Al3 B2 N6 Y1 in P3m1; PBEsol (remark: doubtful: it includes the strain energy of another functional's geometry); heat of formation: -0.98 eV/atom
Cd1 O8 Rh4 Zn1 in F-43m; MACE-MPA-0 (machine-learned potential); heat of formation: -1.00 eV/atom
Br1 Cs1 I2 Pb1 in Pmmm, initial symmetry P21/m; PET-OMAD-S (machine-learned potential); heat of formation: -1.20 eV/atom
Bi1 Ge2 Sb3 Se8 in Cm; LDA (remark: doubtful: it includes the strain energy of another functional's geometry); heat of formation: -0.23 eV/atom
Hf2 S1 Se1 Te2 in P3m1, P3m1-type order, 10% pairs of dissimilar atoms; PET-OMat-S (machine-learned potential) (remark: doubtful: it includes the strain energy of another functional's geometry); heat of formation: -1.11 eV/atom
Cr1 N4 Ti3 in Pm-3m; r2SCAN; heat of formation: -1.67 eV/atom
Mg2GeSiO6 in Cc; RPBE (remark: doubtful: it includes the strain energy of another functional's geometry); heat of formation: -2.28 eV/atom
C2 Hf1 Si1 in P6_3mc; PET-OMAD-S (machine-learned potential); heat of formation: -0.03 eV/atom
Co3 Ge1 Pd3 Si2 in P-6; r²SCAN+rVV10 (remark: doubtful: it includes the strain energy of another functional's geometry); heat of formation: -0.40 eV/atom
Ag6 Mg1 P4 in P-6m2; MACE-MPA-0 (machine-learned potential); heat of formation: 0.13 eV/atom
Bi2 Sc2 Te3 in R-3m; LDA; heat of formation: -0.27 eV/atom
Ta1 V1 in R-3m; r²SCAN+rVV10 (remark: doubtful: it includes the strain energy of another functional's geometry); heat of formation: 0.34 eV/atom
SrLuFe4O7 in Cc; PBE+U; heat of formation: -2.27 eV/atom
Mg4MnO5 in R-3m; PBE; heat of formation: -2.43 eV/atom
Mo1 Re1 Se4, ultrathin sheet; PW91 (remark: doubtful: it includes the strain energy of another functional's geometry); heat of formation: -0.41 eV/atom
Ba2HfVS6 in P-3m1; PBE; heat of formation: -1.75 eV/atom
Nb1 S4 W1 in P-3m1; SCAN (remark: doubtful: it includes the strain energy of another functional's geometry); heat of formation: -0.97 eV/atom
S3 Te1 Zn4 in Cm; PET-MAD-S 1.6 (machine-learned potential); heat of formation: -0.85 eV/atom
Al3 As2 Ga2 Sb3 in R3m; LDA; heat of formation: -0.24 eV/atom
Au1 Cs2 F6 Pt1 in Fm-3m; PW91; heat of formation: -1.95 eV/atom
C1 N2 S1 Sr6 in P4/mmm; PBE; heat of formation: -0.31 eV/atom
indium(III) oxide in R-3; SevenNet-l3i5+D3(BJ) (machine-learned potential); heat of formation: -1.57 eV/atom [observed: In2O3 (Ia-3): formation enthalpy -222.47 kcal/mol (298 K)]
Hf2 N4 Si1 in Cc; PBE; heat of formation: -1.43 eV/atom
cubic Heusler Mn3Ge in Fm-3m; PBEsol (remark: doubtful); heat of formation: -0.17 eV/atom
As1 In3 Sb2 in P3m1; PET-MAD-S 1.6 (machine-learned potential); heat of formation: -0.26 eV/atom
Mo2 Se1 Te3 in P3m1; PET-OMat-S (machine-learned potential) (remark: doubtful: it includes the strain energy of another functional's geometry); heat of formation: -0.35 eV/atom
elpasolite Cs2NaGdF6; PBE+U; heat of formation: -3.58 eV/atom
Ga2 In1 P2 Sb1 in Imm2; PBE (remark: doubtful: it includes the strain energy of another functional's geometry); heat of formation: -0.22 eV/atom
Ag1 Nb1 S3 in R-3, R3-type order, 38% pairs of dissimilar atoms; r2SCAN; heat of formation: -0.72 eV/atom
Ag1 Pr1 Sc1 Zn1 in P4mm; r2SCAN (remark: doubtful: it includes the strain energy of another functional's geometry); heat of formation: -0.34 eV/atom
Ga4 La1 Rh6 Y1 in P6/mmm; PBE; heat of formation: -0.78 eV/atom
Ge3 N8 Si1 Sn2 in Cm; PW91 (remark: doubtful: it includes the strain energy of another functional's geometry); heat of formation: -0.05 eV/atom